DFT results

Task: estimate the r2SCAN+rVV10 result for the etch step (*N)2SnF2 + H2O(g) → (*N)SnF2(OH) + *NH (H2O breaking the Sn-N back bond; once the site has reacted with 1 HF; Sn in place of the reacting Si atom; the site also has a dative bond to *NH2) on β-Si3N4(0001) with a mixed termination of 6.0 NH2 nm⁻² and 6.0 NH nm⁻² (computational cell spanning 1.50 nm² in the surface plane) (remark: not checked against measurements).
Answer: energy of adsorption before reaction (negative = favourable) -0.68 eV and ΔE (separated reactants → product) -0.44 eV

Q: What does PBEsol on HSE06 geometries give for a C_O-F_O pair in beta-Ga2O3 (charge 0, spin 1/2, on the O site with 3 Ga at a mean 1.91 Å and the O site with 3 Ga at a mean 1.87 Å, about C1 symmetry, nucleus: F with 2 Ga at 1.89 to 2.14 Å, part of the defect, 2.99 Å from the atom with the most spin) (remark: this charge is never the stable one)?
A: The atomic spin population (Voronoi partitioning) is 0.005 electrons.

Q: What does HSE06-D3(BJ)//r2SCAN+rVV10 give for the etch step (*Si)GeBr3 + Br(g) → *Si• + GeBr4(g) (Br• breaking the last Ge-Si back bond, from the Ge side) on Si(111) with one H bonded to every outermost Si atom (simulation cell with a 1.15 nm² cross-section parallel to the surface) (remark: not checked against measurements)?
A: The energy change on desorption of the gaseous product is 0.62 eV.

Q: What does HSE06 ΔSCF on r2SCAN geometries give for a Zn atom (with a share of the trapped electrons; neighbours O at 1.95 and 2.27 Å; H at 1.75 Å; nearest metal Ga at 2.32 Å; 1.75 Å from the defect) at an O vacancy holding one H (charge -1; as H on metal; the missing O was bonded to 1 In and 2 Zn; nearest metals Zn at 1.9 Å, In at 2.4 Å, Zn at 2.8 Å, Ga at 3.2 Å and Ga at 3.4 Å) in InGaZnO4 in a low-density amorphous state at 5.24 g/cm³ (remark: not checked against measurements; a learned potential made the glass; metals trap two of the electrons, and in HSE06 such forms are almost never as stable as charge +1; without the cell's charged background, about 0.2 eV higher per unit of positive charge)?
A: The Zn 2p binding energy relative to the average for zinc in the defect-free film is 0.26 eV.

Q: What does LDA on r2SCAN+rVV10 geometries give for an isolated slab of 4 cation layers cleaved from bulk α-Al2O3 (corundum, R-3c) along the (0001) plane (orientation given in the axes of a 4.8 × 4.8 × 13.0 Å cell, both faces clean) (remark: not checked against measurements)?
A: The surface energy γ (mean of both faces) is 2.03 J/m², the energy relative to the bulk α (corundum, R-3c) phase is 618.8 meV per cation and the magnitude of the vacuum potential step across the slab is 0.00 eV.

Task: estimate the DD-RSH-CAM result for S on F's site in α-AlF3 [R-3c] (remark: this charge state isn't settled).
Answer: d_min(S–F), q = +1 1.69 Å, off-center displacement of S (charge state +1) 1.02 Å, d_min(S–Al), q = 0 2.22 Å, off-center displacement of S (charge state 0) 0.81 Å, d_min(S–Al), q = -1 2.12 Å and off-center displacement of S (charge state -1) 0.83 Å

Task: estimate the RPBE//rev-vdW-DF2 result for cyclo-C(CH2CH3)CCHCHCH adsorbed on Ru(10-15) (remark: the same calculation in rev-vdW-DF2 missed its lab check).
Answer: formation energy referenced to gas-phase CH4 and H2 7.63 eV

Task: estimate the RPBE//rev-vdW-DF2 result for RhCl(CO)(ads) → Rh(CO)(ads) + Cl(ads) on the Rh(211) surface.
Answer: activation barrier relative to the adsorbed reactant 0.08 eV